Cd3InAlO6 in R3m, neutral O vacancy (site 2 of 6), 33-atom cell, from the pure elements by SevenNet-l3i5 (machine-learned potential) → E_f 2.20 eV
NbTiHf2N4 in I-4m2, neutral vacancy on the hafnium sublattice (site 2 of 2), 32-site supercell, all Δμ = 0 relative to the elemental phases by r²SCAN (remark: doubtful) → E_f 2.17 eV